Simulation summary

beta-Si3N4 in P63/m, vacancy of Si, charge -3, spin 1/2, about Cs symmetry, nucleus: N with 3 Si at 1.72 to 1.78 Å, 2.83 Å from the atom with the most spin; r2SCAN on HSE06 geometries (remark: in a test radical the isotropic part was over 25% off the all-electron value); isotropic ¹⁴N hyperfine coupling a: 3.69 MHz; axial ¹⁴N hyperfine coupling b (A∥ = a + 2b): 0.87 MHz
GaN (gallium mononitride), Na substitutional on Ga, charge +1, spin 3/2, about C3v symmetry, nucleus: N with 3 Ga at 1.90 to 1.91 Å and 1 Na at 2.22 Å, 3.55 Å from the atom with the most spin; r2SCAN on HSE06 geometries (remark: in a test radical the isotropic part was over 25% off the all-electron value); isotropic ¹⁴N hyperfine coupling a: 7.30 MHz; axial ¹⁴N hyperfine coupling b (A∥ = a + 2b): 4.48 MHz
wurtzite AlN in P63mc, O on N's site next to a vacancy of Al, charge +1, spin 3/2, about Cs symmetry, nucleus: N with 4 Al at 1.89 Å, 2.87 Å from the atom with the most spin, mean of 2 alike; PBEsol on HSE06 geometries (remark: a state with opposed spins is lower; the ground state is unsure); isotropic ¹⁴N hyperfine coupling a: 0.96 MHz; axial ¹⁴N hyperfine coupling b (A∥ = a + 2b): 1.11 MHz; quadrupole coupling eQVzz/h of ¹⁴N: 0.31 MHz; net spin on the atom (in its Voronoi cell): 0.062 electrons
Si2N2O in Cmc21, F on O's site next to interstitial H, charge -1, spin 1/2, about Cs symmetry, nucleus: N with 3 Si at 1.71 to 1.79 Å, 1.79 Å from the atom with the most spin, mean of 2 alike; HSE06 hybrid DFT (remark: this charge is never the stable one); isotropic ¹⁴N hyperfine coupling a: 20.1 MHz; axial ¹⁴N hyperfine coupling b (A∥ = a + 2b): 1.69 MHz; quadrupole coupling eQVzz/h of ¹⁴N: -2.38 MHz; field-gradient asymmetry η: 0.22; net spin on the atom (in its Voronoi cell): 0.040 electrons; net s spin on the atom (in its PAW sphere): 0.006 electrons